Relaxed structures from a DFT study of the etch step *Al + *OH + HF(g) → *Al-F + H2O(g) (HF turning OH into H2O; once the site has reacted with 1 HF) on bare amorphous Al2O3

They can include metastable forms, forms that only their symmetry keeps from distorting, and reference structures, such as a clean host or a free molecule. Many lattices were held, and may come from another functional. Learned potentials proposed many of the starting structures, and made any amorphous part.

A slab (36 Al, 1 F, 7 H and 57 O atoms), relaxed in r2SCAN+rVV10 with the first 52 atoms held:
101
Lattice="10.3634 0 0 -0.0736 10.699 0 0 0 27.5" pbc="T T F"
H 0.559 4.656 6
H 9.607 0.713 6.199
H 5.632 10.403 6.731
O 0.467 5.129 6.829
O 9.748 10.666 6.761
H 9.216 6.821 7.071
O 5.081 10.394 7.52
H 5.85 3.325 7.611
H 1.074 0.032 7.696
O 8.667 6.339 7.703
O 9.895 2.857 7.856
O 7.309 9.059 7.923
O 7.394 1.112 8.008
O 5.21 2.731 8.013
O 2.407 3.369 8.13
Al 9.449 4.684 8.081
Al 1.776 5.05 8.104
O 2.843 6.349 8.106
Al 8.641 10.293 8.097
O 1.708 0.529 8.281
Al 1.059 2.227 8.485
Al 5.694 1.061 8.626
O 7.882 4.029 8.639
O 9.609 8.793 8.656
Al 8.473 2.212 8.85
Al 5.698 9.097 8.78
Al 8.071 7.672 8.858
O 3.776 9.044 9.201
Al 3.864 3.176 9.336
O 0.419 4.942 9.326
O 9.387 0.712 9.424
Al 3.141 7.388 9.432
O 4.031 1.361 9.509
O 6.329 7.542 9.528
Al 2.936 10.63 9.5
O 5.972 10.427 9.972
Al 6.879 4.149 10.114
O 0.801 2.328 10.245
O 5.134 4.168 10.174
Al 10.305 8.272 10.16
O 1.593 7.613 10.329
O 9.011 7.104 10.36
O 7.605 2.534 10.503
O 2.728 4.054 10.619
Al 0.226 0.58 10.739
O 4.096 6.629 10.674
Al 0.954 4.024 10.781
O 1.936 10.629 10.955
O 7.274 5.504 11.122
Al 5.875 6.843 11.183
O 9.971 9.604 11.252
Al 4.009 4.947 11.604
Al 5.885 10.118 11.674
Al 8.965 6.043 11.774
Al 8.096 1.836 11.998
O 10.151 4.611 12.006
Al 1.822 7.17 12.044
O 6.286 8.397 12.137
O 9.777 1.382 12.173
O 7.245 0.376 12.48
O 0.091 7.326 12.468
O 4.397 10.544 12.536
O 2.455 5.629 12.626
O 4.586 3.477 12.678
O 5.205 5.965 12.66
Al 2.523 10.363 12.69
O 2.532 8.522 12.898
Al 10.112 9.002 12.957
O 2.346 1.511 13.204
O 7.587 2.813 13.415
Al 0.601 1.389 13.506
O 8.534 5.837 13.496
O 0.766 10.336 13.538
Al 3.504 2.639 13.815
Al 5.919 3.258 13.834
Al 6.895 8.341 13.801
O 8.535 9.053 13.794
Al 9.908 4.645 13.886
Al 7.777 10.629 14.137
O -0.005 2.878 14.204
Al 4.833 0.041 14.315
Al 2.384 5.392 14.399
Al 5.092 6.072 14.38
O 5.002 1.803 14.5
O 6.257 9.846 14.586
Al 2.627 8.387 14.719
O 3.029 3.898 14.847
O 0.709 5.549 14.845
Al 8.728 2.638 14.883
O 6.077 4.658 14.902
O 3.508 6.739 14.899
O 6.47 7.077 14.877
O 3.378 9.936 14.905
Al 7.672 5.665 15.051
O 8.618 0.982 15.204
O 1.043 8.153 15.328
O 8.696 4.259 15.422
Al 0.262 6.805 16.04
O 8.799 6.784 16.083
H 8.382 7.526 16.53
F 0.774 6.408 17.565

A slab (36 Al, 2 F, 8 H and 57 O atoms), relaxed in r2SCAN+rVV10 with the first 52 atoms held:
103
Lattice="10.3634 0 0 -0.0736 10.699 0 0 0 27.5" pbc="T T F"
H 0.559 4.656 6
H 9.607 0.713 6.199
H 5.632 10.403 6.731
O 0.467 5.129 6.829
O 9.748 10.666 6.761
H 9.216 6.821 7.071
O 5.081 10.394 7.52
H 5.85 3.325 7.611
H 1.074 0.032 7.696
O 8.667 6.339 7.703
O 9.895 2.857 7.856
O 7.309 9.059 7.923
O 7.394 1.112 8.008
O 5.21 2.731 8.013
O 2.407 3.369 8.13
Al 9.449 4.684 8.081
Al 1.776 5.05 8.104
O 2.843 6.349 8.106
Al 8.641 10.293 8.097
O 1.708 0.529 8.281
Al 1.059 2.227 8.485
Al 5.694 1.061 8.626
O 7.882 4.029 8.639
O 9.609 8.793 8.656
Al 8.473 2.212 8.85
Al 5.698 9.097 8.78
Al 8.071 7.672 8.858
O 3.776 9.044 9.201
Al 3.864 3.176 9.336
O 0.419 4.942 9.326
O 9.387 0.712 9.424
Al 3.141 7.388 9.432
O 4.031 1.361 9.509
O 6.329 7.542 9.528
Al 2.936 10.63 9.5
O 5.972 10.427 9.972
Al 6.879 4.149 10.114
O 0.801 2.328 10.245
O 5.134 4.168 10.174
Al 10.305 8.272 10.16
O 1.593 7.613 10.329
O 9.011 7.104 10.36
O 7.605 2.534 10.503
O 2.728 4.054 10.619
Al 0.226 0.58 10.739
O 4.096 6.629 10.674
Al 0.954 4.024 10.781
O 1.936 10.629 10.955
O 7.274 5.504 11.122
Al 5.875 6.843 11.183
O 9.971 9.604 11.252
Al 4.009 4.947 11.604
Al 5.867 10.124 11.672
Al 8.914 6.044 11.816
O 10.163 4.678 11.92
Al 8.103 1.836 11.984
Al 1.838 7.166 12.048
O 9.782 1.407 12.172
O 6.263 8.409 12.155
O 7.275 0.358 12.423
O 0.078 7.272 12.503
O 5.207 5.942 12.627
O 4.392 10.579 12.551
O 4.523 3.448 12.667
O 2.44 5.617 12.654
Al 2.485 10.4 12.705
O 2.54 8.534 12.888
Al 10.147 8.971 12.95
O 2.234 1.511 13.308
O 7.545 2.762 13.44
O 0.764 10.304 13.529
Al 0.44 1.346 13.657
Al 10.167 4.775 13.709
O 8.584 5.576 13.674
O 8.563 9.016 13.74
Al 3.452 2.619 13.838
Al 5.868 3.254 13.816
Al 6.902 8.392 13.821
Al 7.907 10.628 14.029
O 10.323 3.067 14.163
Al 4.881 0.062 14.324
Al 5.167 6.08 14.348
Al 2.476 5.403 14.447
O 4.979 1.813 14.512
O 6.369 9.956 14.596
Al 2.715 8.385 14.708
O 9.08 0.981 14.828
Al 8.734 2.686 14.797
O 6.06 4.638 14.833
O 6.515 7.09 14.812
O 3.019 3.876 14.885
O 0.798 5.573 14.887
O 3.587 6.748 14.877
O 3.476 9.909 14.942
O 1.137 8.185 15.319
Al 7.604 5.663 15.369
O 8.399 3.928 15.94
O 8.955 6.814 16.062
Al 0.366 6.861 16.056
H 8.022 3.938 16.832
F 7.018 5.666 17.019
H 8.583 6.925 16.952
F 0.873 6.444 17.58

A slab (36 Al, 2 F, 8 H and 57 O atoms), relaxed in r2SCAN+rVV10 with the first 52 atoms held:
103
Lattice="10.3634 0 0 -0.0736 10.699 0 0 0 27.5" pbc="T T F"
H 0.559 4.656 6
H 9.607 0.713 6.199
H 5.632 10.403 6.731
O 0.467 5.129 6.829
O 9.748 10.666 6.761
H 9.216 6.821 7.071
O 5.081 10.394 7.52
H 5.85 3.325 7.611
H 1.074 0.032 7.696
O 8.667 6.339 7.703
O 9.895 2.857 7.856
O 7.309 9.059 7.923
O 7.394 1.112 8.008
O 5.21 2.731 8.013
O 2.407 3.369 8.13
Al 9.449 4.684 8.081
Al 1.776 5.05 8.104
O 2.843 6.349 8.106
Al 8.641 10.293 8.097
O 1.708 0.529 8.281
Al 1.059 2.227 8.485
Al 5.694 1.061 8.626
O 7.882 4.029 8.639
O 9.609 8.793 8.656
Al 8.473 2.212 8.85
Al 5.698 9.097 8.78
Al 8.071 7.672 8.858
O 3.776 9.044 9.201
Al 3.864 3.176 9.336
O 0.419 4.942 9.326
O 9.387 0.712 9.424
Al 3.141 7.388 9.432
O 4.031 1.361 9.509
O 6.329 7.542 9.528
Al 2.936 10.63 9.5
O 5.972 10.427 9.972
Al 6.879 4.149 10.114
O 0.801 2.328 10.245
O 5.134 4.168 10.174
Al 10.305 8.272 10.16
O 1.593 7.613 10.329
O 9.011 7.104 10.36
O 7.605 2.534 10.503
O 2.728 4.054 10.619
Al 0.226 0.58 10.739
O 4.096 6.629 10.674
Al 0.954 4.024 10.781
O 1.936 10.629 10.955
O 7.274 5.504 11.122
Al 5.875 6.843 11.183
O 9.971 9.604 11.252
Al 4.009 4.947 11.604
Al 5.913 10.102 11.664
Al 8.946 6.057 11.813
Al 8.117 1.83 11.986
O 10.148 4.646 12.027
Al 1.827 7.168 12.048
O 6.323 8.387 12.129
O 9.793 1.372 12.18
O 7.279 0.358 12.465
O 0.1 7.34 12.491
O 4.425 10.533 12.506
O 2.457 5.623 12.618
O 5.21 5.942 12.632
O 4.568 3.454 12.651
Al 2.544 10.352 12.706
O 2.548 8.507 12.915
Al 10.114 9.018 12.932
O 2.357 1.483 13.197
O 7.6 2.8 13.402
Al 0.615 1.383 13.52
O 8.523 5.895 13.586
O 0.773 10.317 13.556
Al 3.502 2.62 13.806
Al 5.917 3.218 13.775
Al 6.935 8.319 13.792
O 8.574 9.04 13.827
Al 9.924 4.716 13.942
Al 7.811 10.625 14.121
O 0.046 2.909 14.176
Al 4.887 0.046 14.275
Al 5.107 6.058 14.343
Al 2.405 5.375 14.385
O 5.02 1.794 14.473
O 6.297 9.841 14.571
Al 2.752 8.386 14.728
Al 8.782 2.639 14.841
O 2.991 3.863 14.832
O 6.475 7.051 14.819
O 6.011 4.593 14.853
O 0.748 5.643 14.872
O 3.548 6.708 14.872
O 3.423 9.97 14.851
Al 7.535 5.533 15.138
O 8.706 0.975 15.152
O 8.748 4.254 15.393
O 1.314 8.203 15.597
Al 0.641 6.799 16.248
H 9.174 8.331 16.38
O 9.356 7.429 16.667
F 7.511 5.973 16.838
H 8.504 6.883 16.916
F 1.208 6.006 17.579

A slab (36 Al, 2 F, 8 H and 57 O atoms), relaxed in r2SCAN+rVV10 with the first 52 atoms held:
103
Lattice="10.3634 0 0 -0.0736 10.699 0 0 0 27.5" pbc="T T F"
H 0.559 4.656 6
H 9.607 0.713 6.199
H 5.632 10.403 6.731
O 0.467 5.129 6.829
O 9.748 10.666 6.761
H 9.216 6.821 7.071
O 5.081 10.394 7.52
H 5.85 3.325 7.611
H 1.074 0.032 7.696
O 8.667 6.339 7.703
O 9.895 2.857 7.856
O 7.309 9.059 7.923
O 7.394 1.112 8.008
O 5.21 2.731 8.013
O 2.407 3.369 8.13
Al 9.449 4.684 8.081
Al 1.776 5.05 8.104
O 2.843 6.349 8.106
Al 8.641 10.293 8.097
O 1.708 0.529 8.281
Al 1.059 2.227 8.485
Al 5.694 1.061 8.626
O 7.882 4.029 8.639
O 9.609 8.793 8.656
Al 8.473 2.212 8.85
Al 5.698 9.097 8.78
Al 8.071 7.672 8.858
O 3.776 9.044 9.201
Al 3.864 3.176 9.336
O 0.419 4.942 9.326
O 9.387 0.712 9.424
Al 3.141 7.388 9.432
O 4.031 1.361 9.509
O 6.329 7.542 9.528
Al 2.936 10.63 9.5
O 5.972 10.427 9.972
Al 6.879 4.149 10.114
O 0.801 2.328 10.245
O 5.134 4.168 10.174
Al 10.305 8.272 10.16
O 1.593 7.613 10.329
O 9.011 7.104 10.36
O 7.605 2.534 10.503
O 2.728 4.054 10.619
Al 0.226 0.58 10.739
O 4.096 6.629 10.674
Al 0.954 4.024 10.781
O 1.936 10.629 10.955
O 7.274 5.504 11.122
Al 5.875 6.843 11.183
O 9.971 9.604 11.252
Al 4.009 4.947 11.604
Al 5.888 10.113 11.676
Al 8.963 6.045 11.777
Al 8.096 1.83 11.996
O 10.148 4.612 12.009
Al 1.826 7.172 12.043
O 6.287 8.393 12.143
O 9.778 1.38 12.174
O 7.248 0.371 12.481
O 0.096 7.33 12.474
O 4.399 10.545 12.536
O 2.449 5.628 12.624
O 4.579 3.474 12.681
O 5.203 5.954 12.652
Al 2.525 10.363 12.691
O 2.542 8.52 12.898
Al 10.106 9.008 12.948
O 2.343 1.507 13.206
O 7.585 2.81 13.409
Al 0.599 1.384 13.511
O 8.543 5.851 13.507
O 0.768 10.33 13.539
Al 3.5 2.636 13.818
Al 5.917 3.253 13.831
Al 6.897 8.338 13.815
O 8.536 9.05 13.786
Al 9.902 4.641 13.891
Al 7.78 10.622 14.142
O -0.006 2.877 14.204
Al 4.838 0.041 14.315
Al 2.38 5.39 14.394
Al 5.088 6.062 14.371
O 4.999 1.803 14.502
O 6.258 9.847 14.588
Al 2.646 8.384 14.715
O 3.012 3.893 14.849
Al 8.724 2.632 14.877
O 6.071 4.649 14.899
O 0.705 5.549 14.854
O 3.506 6.729 14.896
O 6.451 7.066 14.864
O 3.382 9.938 14.905
Al 7.662 5.67 15.053
O 8.63 0.977 15.198
O 1.073 8.153 15.349
O 8.683 4.25 15.416
Al 0.211 6.834 15.983
O 8.769 6.801 16.077
H 8.494 6.998 16.996
F 0.61 6.461 17.592
H 9.75 6.754 18.528
F 8.855 7.014 18.741

A slab (36 Al, 2 F, 8 H and 57 O atoms), relaxed in r2SCAN+rVV10 with the first 52 atoms held:
103
Lattice="10.3634 0 0 -0.0736 10.699 0 0 0 27.5" pbc="T T F"
H 0.559 4.656 6
H 9.607 0.713 6.199
H 5.632 10.403 6.731
O 0.467 5.129 6.829
O 9.748 10.666 6.761
H 9.216 6.821 7.071
O 5.081 10.394 7.52
H 5.85 3.325 7.611
H 1.074 0.032 7.696
O 8.667 6.339 7.703
O 9.895 2.857 7.856
O 7.309 9.059 7.923
O 7.394 1.112 8.008
O 5.21 2.731 8.013
O 2.407 3.369 8.13
Al 9.449 4.684 8.081
Al 1.776 5.05 8.104
O 2.843 6.349 8.106
Al 8.641 10.293 8.097
O 1.708 0.529 8.281
Al 1.059 2.227 8.485
Al 5.694 1.061 8.626
O 7.882 4.029 8.639
O 9.609 8.793 8.656
Al 8.473 2.212 8.85
Al 5.698 9.097 8.78
Al 8.071 7.672 8.858
O 3.776 9.044 9.201
Al 3.864 3.176 9.336
O 0.419 4.942 9.326
O 9.387 0.712 9.424
Al 3.141 7.388 9.432
O 4.031 1.361 9.509
O 6.329 7.542 9.528
Al 2.936 10.63 9.5
O 5.972 10.427 9.972
Al 6.879 4.149 10.114
O 0.801 2.328 10.245
O 5.134 4.168 10.174
Al 10.305 8.272 10.16
O 1.593 7.613 10.329
O 9.011 7.104 10.36
O 7.605 2.534 10.503
O 2.728 4.054 10.619
Al 0.226 0.58 10.739
O 4.096 6.629 10.674
Al 0.954 4.024 10.781
O 1.936 10.629 10.955
O 7.274 5.504 11.122
Al 5.875 6.843 11.183
O 9.971 9.604 11.252
Al 4.009 4.947 11.604
Al 5.891 10.123 11.671
Al 8.95 6.042 11.79
Al 8.107 1.84 11.999
O 10.153 4.625 12.008
Al 1.82 7.169 12.05
O 6.297 8.403 12.125
O 9.785 1.375 12.177
O 7.259 0.372 12.479
O 0.091 7.338 12.487
O 4.402 10.538 12.529
O 2.465 5.628 12.616
O 4.587 3.47 12.665
O 5.211 5.965 12.651
Al 2.526 10.352 12.703
O 2.528 8.512 12.923
Al 10.099 9.015 12.94
O 2.35 1.494 13.208
O 7.602 2.814 13.417
Al 0.604 1.386 13.516
O 8.522 5.837 13.522
O 0.759 10.324 13.556
Al 3.512 2.627 13.805
Al 5.927 3.256 13.814
Al 6.89 8.345 13.787
O 8.543 9.049 13.83
Al 9.916 4.672 13.899
Al 7.779 10.641 14.145
O 0.008 2.888 14.194
Al 4.844 0.046 14.305
Al 2.422 5.379 14.384
Al 5.127 6.067 14.371
O 5.016 1.801 14.485
O 6.263 9.85 14.582
Al 2.675 8.375 14.745
O 3.035 3.878 14.842
O 0.754 5.563 14.828
Al 8.747 2.656 14.886
O 6.084 4.643 14.874
O 3.546 6.722 14.89
O 6.492 7.085 14.866
O 3.391 9.945 14.893
Al 7.659 5.656 15.137
O 8.634 0.995 15.202
O 8.747 4.278 15.438
O 1.165 8.138 15.499
H 8.698 7.843 15.802
O 8.914 6.93 16.038
Al 0.361 6.76 16.09
F 7.148 5.685 17.152
H 7.889 6.255 17.333
F 0.694 6.18 17.606

A slab (36 Al, 2 F, 8 H and 57 O atoms), relaxed in r2SCAN+rVV10 with the first 52 atoms held:
103
Lattice="10.3634 0 0 -0.0736 10.699 0 0 0 27.5" pbc="T T F"
H 0.559 4.656 6
H 9.607 0.713 6.199
H 5.632 10.403 6.731
O 0.467 5.129 6.829
O 9.748 10.666 6.761
H 9.216 6.821 7.071
O 5.081 10.394 7.52
H 5.85 3.325 7.611
H 1.074 0.032 7.696
O 8.667 6.339 7.703
O 9.895 2.857 7.856
O 7.309 9.059 7.923
O 7.394 1.112 8.008
O 5.21 2.731 8.013
O 2.407 3.369 8.13
Al 9.449 4.684 8.081
Al 1.776 5.05 8.104
O 2.843 6.349 8.106
Al 8.641 10.293 8.097
O 1.708 0.529 8.281
Al 1.059 2.227 8.485
Al 5.694 1.061 8.626
O 7.882 4.029 8.639
O 9.609 8.793 8.656
Al 8.473 2.212 8.85
Al 5.698 9.097 8.78
Al 8.071 7.672 8.858
O 3.776 9.044 9.201
Al 3.864 3.176 9.336
O 0.419 4.942 9.326
O 9.387 0.712 9.424
Al 3.141 7.388 9.432
O 4.031 1.361 9.509
O 6.329 7.542 9.528
Al 2.936 10.63 9.5
O 5.972 10.427 9.972
Al 6.879 4.149 10.114
O 0.801 2.328 10.245
O 5.134 4.168 10.174
Al 10.305 8.272 10.16
O 1.593 7.613 10.329
O 9.011 7.104 10.36
O 7.605 2.534 10.503
O 2.728 4.054 10.619
Al 0.226 0.58 10.739
O 4.096 6.629 10.674
Al 0.954 4.024 10.781
O 1.936 10.629 10.955
O 7.274 5.504 11.122
Al 5.875 6.843 11.183
O 9.971 9.604 11.252
Al 4.009 4.947 11.604
Al 5.888 10.113 11.676
Al 8.963 6.044 11.776
Al 8.096 1.83 11.996
O 10.147 4.612 12.008
Al 1.826 7.172 12.043
O 6.287 8.393 12.143
O 9.778 1.38 12.174
O 7.249 0.37 12.48
O 0.096 7.33 12.473
O 4.399 10.546 12.536
O 2.45 5.627 12.624
O 4.578 3.474 12.681
O 5.203 5.954 12.652
Al 2.525 10.364 12.69
O 2.542 8.521 12.897
Al 10.106 9.007 12.948
O 2.342 1.507 13.206
O 7.584 2.809 13.41
Al 0.597 1.384 13.512
O 8.543 5.851 13.507
O 0.768 10.329 13.538
Al 3.499 2.636 13.818
Al 5.917 3.252 13.831
Al 6.896 8.338 13.815
O 8.536 9.048 13.785
Al 9.901 4.64 13.89
Al 7.782 10.621 14.141
O -0.005 2.878 14.203
Al 4.838 0.041 14.315
Al 2.38 5.389 14.394
Al 5.088 6.063 14.371
O 4.999 1.803 14.503
O 6.259 9.848 14.588
Al 2.646 8.384 14.714
O 3.01 3.892 14.849
Al 8.724 2.631 14.877
O 6.07 4.649 14.899
O 0.705 5.549 14.853
O 3.505 6.729 14.896
O 6.452 7.066 14.864
O 3.383 9.937 14.906
Al 7.662 5.669 15.053
O 8.636 0.975 15.194
O 1.071 8.155 15.346
O 8.682 4.249 15.417
Al 0.211 6.835 15.981
O 8.769 6.8 16.078
H 8.498 6.964 17.005
F 0.613 6.462 17.589
H 9.736 6.657 18.53
F 8.83 6.867 18.751

A slab (36 Al, 2 F, 6 H and 56 O atoms), relaxed in r2SCAN+rVV10 with the first 52 atoms held:
100
Lattice="10.3634 0 0 -0.0736 10.699 0 0 0 27.5" pbc="T T F"
H 0.559 4.656 6
H 9.607 0.713 6.199
H 5.632 10.403 6.731
O 0.467 5.129 6.829
O 9.748 10.666 6.761
H 9.216 6.821 7.071
O 5.081 10.394 7.52
H 5.85 3.325 7.611
H 1.074 0.032 7.696
O 8.667 6.339 7.703
O 9.895 2.857 7.856
O 7.309 9.059 7.923
O 7.394 1.112 8.008
O 5.21 2.731 8.013
O 2.407 3.369 8.13
Al 9.449 4.684 8.081
Al 1.776 5.05 8.104
O 2.843 6.349 8.106
Al 8.641 10.293 8.097
O 1.708 0.529 8.281
Al 1.059 2.227 8.485
Al 5.694 1.061 8.626
O 7.882 4.029 8.639
O 9.609 8.793 8.656
Al 8.473 2.212 8.85
Al 5.698 9.097 8.78
Al 8.071 7.672 8.858
O 3.776 9.044 9.201
Al 3.864 3.176 9.336
O 0.419 4.942 9.326
O 9.387 0.712 9.424
Al 3.141 7.388 9.432
O 4.031 1.361 9.509
O 6.329 7.542 9.528
Al 2.936 10.63 9.5
O 5.972 10.427 9.972
Al 6.879 4.149 10.114
O 0.801 2.328 10.245
O 5.134 4.168 10.174
Al 10.305 8.272 10.16
O 1.593 7.613 10.329
O 9.011 7.104 10.36
O 7.605 2.534 10.503
O 2.728 4.054 10.619
Al 0.226 0.58 10.739
O 4.096 6.629 10.674
Al 0.954 4.024 10.781
O 1.936 10.629 10.955
O 7.274 5.504 11.122
Al 5.875 6.843 11.183
O 9.971 9.604 11.252
Al 4.009 4.947 11.604
Al 5.886 10.115 11.677
Al 8.966 6.04 11.768
Al 8.094 1.834 12
O 10.154 4.612 12.005
Al 1.82 7.171 12.044
O 6.285 8.394 12.145
O 9.776 1.385 12.173
O 7.245 0.374 12.485
O 0.088 7.324 12.469
O 4.395 10.545 12.536
O 2.453 5.631 12.625
O 4.577 3.471 12.674
O 5.204 5.959 12.658
Al 2.519 10.367 12.692
O 2.528 8.523 12.897
Al 10.11 9.002 12.956
O 2.335 1.514 13.207
O 7.583 2.817 13.415
Al 0.59 1.389 13.514
O 8.534 5.822 13.488
O 0.763 10.336 13.538
Al 3.496 2.639 13.816
Al 5.911 3.247 13.825
Al 6.895 8.339 13.815
O 8.535 9.047 13.792
Al 9.913 4.646 13.882
Al 7.779 10.623 14.145
O -0.013 2.886 14.208
Al 4.832 0.039 14.315
Al 2.382 5.397 14.398
Al 5.086 6.069 14.378
O 4.994 1.801 14.499
O 6.255 9.845 14.589
Al 2.625 8.39 14.716
O 3.027 3.904 14.845
O 0.707 5.555 14.844
Al 8.72 2.644 14.889
O 6.063 4.645 14.892
O 3.505 6.743 14.897
O 6.48 7.055 14.871
O 3.372 9.94 14.902
Al 7.65 5.641 15.019
O 8.631 0.984 15.193
O 1.038 8.157 15.32
O 8.682 4.265 15.441
F 8.821 6.79 15.948
Al 0.231 6.824 16.013
F 0.593 6.417 17.57
